Calculated properties

compound; case; method; remark; result
the reaction CH3O* → HCHO* + H* on Al-terminated θ-CuAl2(001); -; harmonic transition-state theory on optB88-vdW//rev-vdW-DF2; the same calculation in rev-vdW-DF2 missed its lab check on barriers; "lg(k_fwd/s⁻¹) at 200 °C -4.2; lg(k_fwd/s⁻¹) at 300 °C -1.4; lg(k_fwd/s⁻¹) at 400 °C 0.5; log10 of the site-normalized backward rate constant in s⁻¹ at unit coverages, 300 °C -0.7"
SiMe3Cl adsorbed on bare CoSi2(111), ending in a Si-Co-Si trilayer; coverage 0.91 per nm², intact; r²SCAN+rVV10; -; "Q_Bader(adsorbate), net -0.03 e; adsorption-induced work function change -0.45 eV"